r²SCAN+U run on FeHoTeO6 (space group #163) finished: total magnetization excluding 4f moments = 0.00 μB per formula unit
r²SCAN+rVV10 run on SnTmRbBr6 (space group #149) finished: me* = 1.50 m_0
DFT (r2SCAN) run on Pa3BiTl4O12 (space group #229) finished: heat of formation = -2.42 eV/atom
r²SCAN+rVV10 run on AuRbCsBr (space group #160) finished: average Bader volume of Cs = 40.1 Å^3, average Bader volume of Rb = 29.8 Å^3, average Bader volume of Au = 51.9 Å^3, average Bader volume of Br = 48.4 Å^3